Simulation summary

Task: estimate the ωB97X-D3(BJ) result for an intermediate of the gas-phase ligand exchange Hf(N(CH3)2)4 + AlH(CH3)2 → HfH(N(CH3)2)3 + Al(N(CH3)2)(CH3)2 (singlet, with both the old and the new bonds).
Answer: Al-N bond distance (bond that forms during the reaction) 1.94 Å and Al–N Mayer BO (bond made in the reaction) 0.57